single Au atom adsorbed on monolayer 1T-ZrS₂ by transition-state theory on PBEsol with r2SCAN+rVV10's prefactor (remark: the same calculation in r2SCAN+rVV10 missed its lab check on barriers) → rate constant k_hop(25 °C) per path, easiest direction 1.2e+06 s⁻¹, rate constant k_hop(100 °C) per path, easiest direction 2.2e+07 s⁻¹, rate constant k_hop(250 °C) per path, easiest direction 5.6e+08 s⁻¹, rate constant k_hop(400 °C) per path, easiest direction 3.4e+09 s⁻¹
isolated titanium adatom on the (0001) surface of ruthenium subjected to 1.5% tensile biaxial strain by transition-state theory on PBEsol with r2SCAN+rVV10's prefactor (remark: not checked against measurements) → rate constant k_hop(25 °C) per path, easiest direction 1.6e+06 s⁻¹, rate constant k_hop(100 °C) per path, easiest direction 3.1e+07 s⁻¹, rate constant k_hop(250 °C) per path, easiest direction 9.2e+08 s⁻¹, rate constant k_hop(400 °C) per path, easiest direction 6e+09 s⁻¹
single Mn adatom on clean MgO(100) by transition-state theory on HSE06//r2SCAN+rVV10 with r2SCAN+rVV10's prefactor (remark: the same calculation in r2SCAN+rVV10 missed its lab check on barriers) → rate constant k_hop(25 °C) per path, easiest direction 270 s⁻¹, rate constant k_hop(100 °C) per path, easiest direction 27000 s⁻¹, rate constant k_hop(250 °C) per path, easiest direction 5.2e+06 s⁻¹, rate constant k_hop(400 °C) per path, easiest direction 9.5e+07 s⁻¹
lone Co adatom on the Cr-alloyed Ta(110) surface, with Cr in 25% of top-layer sites by transition-state theory on PBEsol (remark: not checked against measurements; functionals disagree on its spin; the added element's arrangement is assumed) → rate constant k_hop(25 °C) per path, easiest direction 5e-05 s⁻¹, rate constant k_hop(100 °C) per path, easiest direction 0.11 s⁻¹, rate constant k_hop(250 °C) per path, easiest direction 780 s⁻¹, rate constant k_hop(400 °C) per path, easiest direction 100000 s⁻¹
lone W adatom on the Ti-alloyed Cu(111) surface, with Ti in 25% of top-layer sites by transition-state theory on PBEsol with r2SCAN+rVV10's prefactor (remark: not checked against measurements; the adatom is metastable, as it's lower once it enters or rearranges the surface; the added element's arrangement is assumed) → rate constant k_hop(25 °C) per path, easiest direction 3.4e+10 s⁻¹
a single Mo adatom on Al(111) with Mn in a quarter of its top layer by transition-state theory on RPBE (remark: not checked against measurements; the search for paths was incomplete; a lower route may have been missed; the adatom is metastable, as it's lower once it enters or rearranges the surface; the adatom is partly embedded, or the surface buckles under it; the added element's arrangement is assumed; the prefactor is assumed, and may be tenfold off) → rate constant k_hop(25 °C) per path, easiest direction 1.3e-23 s⁻¹, rate constant k_hop(100 °C) per path, easiest direction 2.4e-16 s⁻¹, rate constant k_hop(250 °C) per path, easiest direction 5e-08 s⁻¹, rate constant k_hop(400 °C) per path, easiest direction 0.0022 s⁻¹
a single P adatom on bare monoclinic HfO2(-111) by transition-state theory on r2SCAN+rVV10 (remark: this method missed its lab check on barriers) → rate constant k_hop(25 °C) per path, easiest direction 1.1e-10 s⁻¹, rate constant k_hop(100 °C) per path, easiest direction 3.8e-06 s⁻¹, rate constant k_hop(250 °C) per path, easiest direction 0.59 s⁻¹, rate constant k_hop(400 °C) per path, easiest direction 440 s⁻¹
single Co adatom on a coherently strained Cu bilayer on a substrate of Rh(111) by transition-state theory on PBEsol (remark: not checked against measurements; the added element's arrangement is assumed; only a scale, as the barrier is under 3 kT) → rate constant k_hop(25 °C) per path, easiest direction 6.8e+11 s⁻¹, rate constant k_hop(100 °C) per path, easiest direction 9.2e+11 s⁻¹, rate constant k_hop(250 °C) per path, easiest direction 1.3e+12 s⁻¹, rate constant k_hop(400 °C) per path, easiest direction 1.6e+12 s⁻¹